{"compound": "a free-standing (111) film of 5 cation layers cut from polar orthorhombic (Pca21) HfO2", "system": "polar axis c, at +1.5% biaxial strain, with 1 × (OH⁻ added on the positive face and H⁺ added on the negative face) per 46 Å² cell", "method": "one-shot HSE06 on r2SCAN+rVV10 orbitals and geometries", "remark": "not checked against measurements; sensitive to the arrangement of H", "change in ionisation energy from the bare film (from the bulk band edge, mean of both faces) [eV]": -0.65}
{"compound": "unsupported 6-cation-layer ZrO2 (010) slab cleaved from the monoclinic P21/c phase", "system": "after adsorption of 2 H2O per 27 Å² on each of the two surfaces", "method": "one-shot HSE06 on r2SCAN+rVV10 orbitals and geometries", "remark": "not checked against measurements; sensitive to the arrangement of H", "change in ionisation energy from the bare film (from the bulk band edge, mean of both faces) [eV]": -2.29}
{"compound": "freestanding Hf0.5Zr0.5O2 membrane with (010) faces and 6 cation layers, derived from the polar oIII polymorph (Pca2_1)", "system": "[001] polar axis, Hf and Zr on alternating atomic planes, HF adsorbed on both surfaces at 1 per 27 Å² each", "method": "one-shot HSE06 on r2SCAN+rVV10 orbitals and geometries", "remark": "not checked against measurements; sensitive to the arrangement of H", "change in ionisation energy from the bare film (from the bulk band edge, mean of both faces) [eV]": 0.57}